Simulation summary

Formula, System, Functional, Remark, Result
ferroelectric orthorhombic HfO2, "Ni diffusing interstitially, path: the lowest for long-range travel along one line, charge +2", r²SCAN, the supercell may bias an open shell's anisotropy; not checked against measurements, slope of the migration barrier with tensile biaxial strain in the (001) plane 6 meV/%; slope of the migration barrier with tensile strain under uniaxial stress along [100] -7 meV/%
4H-SiC, "vacancy-mediated Sn diffusion on the Si sublattice, path: the lowest for long-range travel within one plane, charge 0", r²SCAN, a rival form or path lies close; the supercell may bias an open shell's anisotropy; not checked against measurements, slope of the migration barrier with tensile biaxial strain in the (001) plane -356 meV/%; slope of the migration barrier with tensile strain under uniaxial stress along [100] (minimum over orientations) -208 meV/%; slope of the migration barrier with tensile strain under uniaxial stress along [100] (maximum over orientations) -34 meV/%
GaN, "W diffusing interstitially, path: the lowest for long-range travel within one plane, charge +3", r²SCAN, the supercell may bias an open shell's anisotropy; not checked against measurements, slope of the migration barrier with tensile biaxial strain in the (001) plane -67 meV/%; slope of the migration barrier with tensile strain under uniaxial stress along [100] (minimum over orientations) -75 meV/%; slope of the migration barrier with tensile strain under uniaxial stress along [100] (maximum over orientations) 48 meV/%